DFT results

Q: What does DFT (LDA) give for CaRhF6 (R-3)?
A: The electronic density of states near the Fermi level (within about 0.2 eV) is 0.923 states/eV per atom, the electron spin polarization in an energy window around EF is -95.49 % and the largest local spin magnetic moment μ_spin is 0.526 μ_B.

Q: What does DFT (LDA) give for TaNb3Se2 (P4mm)?
A: The electronic density of states near the Fermi level (within about 0.2 eV) is 0.599 states/eV per atom.

Task: estimate the DFT-HSE06 result for Co2Zn2Ge (P-3m1) (-1.6% strain applied along the [11-20] axis).
Answer: electronic density of states near the Fermi level (within about 0.2 eV) 0.376 states/eV per atom, E_strained − E_unstrained 1.979 meV atom⁻¹ and uniaxial stress (tension positive) -2.806 GPa

Task: estimate the TPSS result for VCr2SiC4 (P3m1).
Answer: electronic density of states near the Fermi level (within about 0.2 eV) 0.373 states/eV per atom

Q: What does optB88-vdW give for ZrTi2Se6 (R-3)?
A: The electronic density of states near the Fermi level (within about 0.2 eV) is 0.226 states/eV per atom.

Q: What does LDA (VWN) give for PdSnTe4 (C2/m) (on the lattice of PdSnSe4)?
A: The electronic density of states near the Fermi level (within about 0.2 eV) is 0.509 states/eV per atom.

Q: What does DFT-PBEsol give for In2NP (R3m)?
A: The electronic density of states near the Fermi level (within about 0.2 eV) is 0.089 states/eV per atom.

Task: estimate the DFT-PBEsol result for WMnIrRh (I-4m2) (remark: not the ground state).
Answer: electronic density of states near the Fermi level (within about 0.2 eV) 0.884 states/eV per atom, average electron speed at the Fermi level 3.683 10⁵ m/s, electron spin polarization in an energy window around EF 23.65 %, modulus of rigidity (Hill average) 168.2 GPa, Young's modulus (Voigt–Reuss–Hill average) 420.6 GPa and elastic stiffness c11 396.1 GPa

Q: What does DFT-PBEsol give for Y2PtTe (R-3m)?
A: The electronic density of states near the Fermi level (within about 0.2 eV) is 0.574 states/eV per atom, the average electron speed at the Fermi level is 3.568 10⁵ m/s, the modulus of rigidity (Hill average) is 30.98 GPa, the Young's modulus (Voigt–Reuss–Hill average) is 81.41 GPa, the elastic stiffness c11 is 112.2 GPa and the elastic stiffness c12 is 42.23 GPa.

Task: estimate the DFT-r2SCAN result for Ca3Zn2Ga (P4/mmm) ((100) in-plane biaxial strain of -1%).
Answer: electronic density of states near the Fermi level (within about 0.2 eV) 0.479 states/eV per atom, E_strained − E_unstrained 1.131 meV atom⁻¹ and average of the two in-plane principal stresses (tension taken as positive) -0.661 GPa

Q: What does DFT-r2SCAN give for Heusler TiRu2Al?
A: The electronic density of states near the Fermi level (within about 0.2 eV) is 0.881 states/eV per atom, the average electron speed at the Fermi level is 3.471 10⁵ m/s, the orientationally averaged unscreened plasma frequency is 4.880 eV and the ⟨ρλ⟩ (orientational average) is 8.260 10⁻¹⁶ Ω m².

Task: estimate the DFT-r2SCAN result for ZrNbAs (I4/mmm) ((001) in-plane biaxial strain of +0.8%).
Answer: electronic density of states near the Fermi level (within about 0.2 eV) 0.504 states/eV per atom, E_strained − E_unstrained 2.199 meV atom⁻¹ and average of the two in-plane principal stresses (tension taken as positive) 2.407 GPa

Task: estimate the DFT-PBEsol result for ScPt3Al2 (P4/mmm) (in the ScIr3Al2 lattice).
Answer: electronic density of states near the Fermi level (within about 0.2 eV) 0.402 states/eV per atom, orientationally averaged unscreened plasma frequency 6.679 eV, ωp (basal plane) 7.301 eV, unscreened plasma frequency along c 5.217 eV, ⟨ρλ⟩ (orientational average) 9.104 10⁻¹⁶ Ω m² and resistivity–mean free path product in the basal plane 7.487 10⁻¹⁶ Ω m²

Task: estimate the PBEsol+SOC result for Mn5Si (Cmmm).
Answer: electronic density of states near the Fermi level (within about 0.2 eV) 1.209 states/eV per atom, largest local spin magnetic moment μ_spin 2.187 μ_B and maximum magnitude of the site-projected orbital moment 0.008 μ_B

Task: estimate the DFT-PBEsol result for SrFe2SiP (I4mm) (on the lattice of CaFe2SiP).
Answer: electronic density of states near the Fermi level (within about 0.2 eV) 0.676 states/eV per atom

Q: What does DFT-PBEsol give for MnRh (Pmma) (remark: not the ground state; doubtful)?
A: The electronic density of states near the Fermi level (within about 0.2 eV) is 0.972 states/eV per atom and the average electron speed at the Fermi level is 3.463 10⁵ m/s.

Q: What does vdW-DF2 give for RuCo3Al4 (P4/mmm)?
A: The electronic density of states near the Fermi level (within about 0.2 eV) is 0.449 states/eV per atom.

Task: estimate the vdW-DF2 result for Mg5Sc3 (I4/mmm).
Answer: electronic density of states near the Fermi level (within about 0.2 eV) 0.951 states/eV per atom

Q: What does DFT-r2SCAN give for HfRhCuAl (F-43m)?
A: The electronic density of states near the Fermi level (within about 0.2 eV) is 0.551 states/eV per atom, the average electron speed at the Fermi level is 4.475 10⁵ m/s, the orientationally averaged unscreened plasma frequency is 4.550 eV and the ⟨ρλ⟩ (orientational average) is 11.35 10⁻¹⁶ Ω m².

Task: estimate the DFT-PBEsol result for V3Fe5 (R32) (remark: doubtful).
Answer: electronic density of states near the Fermi level (within about 0.2 eV) 1.026 states/eV per atom, electron spin polarization in an energy window around EF -12.57 %, modulus of rigidity (Hill average) 111.1 GPa, Young's modulus (Voigt–Reuss–Hill average) 284.6 GPa, elastic stiffness c11 357.0 GPa and elastic stiffness c12 139.2 GPa

Q: What does DFT-HSE06 give for InSi2 (R-3m)?
A: The electronic density of states near the Fermi level (within about 0.2 eV) is 0.218 states/eV per atom and the average electron speed at the Fermi level is 13.59 10⁵ m/s.

Q: What does DFT-PBEsol give for LaCo2Ag (P4/mmm)?
A: The electronic density of states near the Fermi level (within about 0.2 eV) is 1.166 states/eV per atom, the average electron speed at the Fermi level is 2.298 10⁵ m/s, the electron spin polarization in an energy window around EF is -80.92 %, the modulus of rigidity (Hill average) is 40.90 GPa, the Young's modulus (Voigt–Reuss–Hill average) is 108.8 GPa and the elastic stiffness c11 is 159.9 GPa.

Q: What does DFT-PBEsol give for InBNP (Pmc21)?
A: The electronic density of states near the Fermi level (within about 0.2 eV) is 0.104 states/eV per atom.

Task: estimate the r²SCAN-L result for PbSi3CGe3 (R3m).
Answer: electronic density of states near the Fermi level (within about 0.2 eV) 0.044 states/eV per atom

Task: estimate the DFT-PBEsol result for SrNb2Cu2 (I4/mmm).
Answer: electronic density of states near the Fermi level (within about 0.2 eV) 1.021 states/eV per atom

Q: What does DFT-PBEsol give for HfMoS3Te (P3m1)?
A: The electronic density of states near the Fermi level (within about 0.2 eV) is 0.608 states/eV per atom.

Q: What does DFT (LDA) give for CrAg5 (Cmmm)?
A: The electronic density of states near the Fermi level (within about 0.2 eV) is 0.399 states/eV per atom, the electron spin polarization in an energy window around EF is -7.62 % and the largest local spin magnetic moment μ_spin is 3.545 μ_B.

Task: estimate the BLYP+SOC result for RuSi2 (I4/mcm).
Answer: electronic density of states near the Fermi level (within about 0.2 eV) 0.429 states/eV per atom

Task: estimate the OFR2 result for ZrRuRh2B (P4/mmm).
Answer: electronic density of states near the Fermi level (within about 0.2 eV) 0.591 states/eV per atom

Q: What does WC give for Pt8NiPd (P4/m) ((001) in-plane biaxial strain of +1.6%)?
A: The electronic density of states near the Fermi level (within about 0.2 eV) is 1.721 states/eV per atom, the electron spin polarization in an energy window around EF is -17.82 % and the largest local spin magnetic moment μ_spin is 0.724 μ_B.

Q: What does rVV10 give for HfSeTe (P3m1)?
A: The electronic density of states near the Fermi level (within about 0.2 eV) is 0.185 states/eV per atom and the average electron speed at the Fermi level is 3.232 10⁵ m/s.

Task: estimate the LDA (VWN) result for Ca2PtP (Amm2).
Answer: electronic density of states near the Fermi level (within about 0.2 eV) 0.602 states/eV per atom and average electron speed at the Fermi level 2.897 10⁵ m/s